First-principles data

| crystal | system | theory | mean Zr bond length in the bulk-like region of a domain [Å] | mean bond length of Zr at the wall [Å] | d_mean(Zr) at the domain-wall-motion transition state [Å] |
|---|---|---|---|---|---|
| 180° polarization domain wall on the (010) plane of orthorhombic ZrO2 (space group No. 29, Pca2_1) | with the tetragonal pattern reversed and the polar layers in register, which is locally Pbca, strained across the polar axis by +3% along a and 0% along b | r²SCAN+rVV10 | 2.177 | 2.173 | 2.164 |